DFT results

According to r²SCAN+rVV10, a chromium substitutional on molybdenum (next to 3 S and 3 Se) in WMo₃S₄Se₄ (Imm2, orthorhombic) (substitution level 1/6) has an a-axis length of 3.226 angstrom, a lattice parameter b of 25.73 angstrom, a c of 5.578 angstrom, a mean dopant–neighbour distance over the 6 closest atoms of 2.388 angstrom and a relative change in volume per atom of -0.969 %.
According to r²SCAN, a niobium substitutional on tantalum in Ba₃Ta₄O₁₂ (Im-3m, cubic) (substitution level 1/8) has an a-axis length of 8.093 angstrom, a mean dopant–neighbour distance over the 6 closest atoms of 2.045 angstrom and a relative change in volume per atom of 0.117 %.
At the HSE06 level, a sulfur substitutional on tellurium in Rb₄HfTe₄ (I-42m, tetragonal) (substitution level 1/16) shows an a-axis length of 7.508 angstrom, a c of 14.70 angstrom, an average distance from the dopant site to its nearest neighbor of 2.346 angstrom and a relative change in volume per atom of -1.463 %.
At the r²SCAN level, a tungsten substitutional on gallium in Ti₂GaC MAX phase (substitution level 1/8) shows an a-axis length of 3.053 angstrom, a c of 13.38 angstrom, a mean dopant–neighbour distance over the 12 closest atoms of 2.925 angstrom and a relative change in volume per atom of -0.806 %.
At the r²SCAN level, In8P3As5 (R3m) shows an a-axis length of 4.265 angstrom and a c of 83.63 angstrom.
At the PBEsol level, La₂TaNbO₈ (C2, monoclinic) shows an a-axis length of 7.198 angstrom, a lattice parameter b of 11.38 angstrom and a c of 5.133 angstrom.
According to PBEsol, a (10-11) surface slab of Pd₇Ag₂ (~11 Å slab cut parallel to the {311} planes of the cubic parent structure) has an a-axis length of 4.776 angstrom, a lattice parameter b of 8.324 angstrom, a mean nearest-neighbor separation of 2.692 angstrom and a vertical height h between the lowest and highest atoms of 9.506 angstrom.
At the HSE06 level, Ga5Al3N8 (R3m) shows an a-axis length of 3.146 angstrom and a c of 61.66 angstrom.